Crystal & Case & Method & Remark & Defect-induced band-edge shift in cation plane 7 (referenced to E$_{F}$) [eV] & Defect-induced band-edge shift in cation plane 8 (referenced to E$_{F}$) [eV] \\
\hline
orthorhombic (Pca2_1) ZrO$_{2}$(001) ferroelectric capacitor with O-terminated RuO$_{2}$(100) electrodes at zero bias & 8 cation planes thick, rutile RuO2 strained to fit the film, abrupt single-domain model, polarization counted from cubic fluorite, polarized from bottom to top, with one O moved from the film's outermost layer into the electrode at the bottom interface, one per 80 Å², neutral cell, planes counted from the interface that the polarization points away from & r²SCAN+rVV10 & not checked against measurements; an electrode reconstructed; the film's middle turned into the tetragonal phase & -0.43 & -0.25 \\
a shorted capacitor of wurtzite Al0.67Sc0.33N (0001) between Mo(110) electrodes & 8 cation planes thick, ordered alloy with zigzag chains of the rarer cation, bcc Mo strained to fit the film, abrupt single-domain model, polarized from bottom to top, with one N vacancy in the outermost layer at the bottom interface, one per 83 Å², neutral cell, planes counted from the interface that the polarization points away from & r²SCAN+rVV10 & not checked against measurements & 0.00 & 0.00 \\
zero-bias MIM junction of FE Hf$_{0.5}$Zr$_{0.5}$O$_{2}$(001) (Pca2_1) with Ru(0001) on both sides & 8 cation planes thick, ordered alloy, hcp Ru strained to fit the film, abrupt single-domain model, polarization counted from cubic fluorite, polarized from bottom to top, with one O vacancy in the outermost layer at the top interface, one per 79 Å², neutral cell, planes counted from the interface that the polarization points away from & r²SCAN+rVV10 & not checked against measurements; the electrode is strained by up to 5.9% & -0.12 & -0.08 \\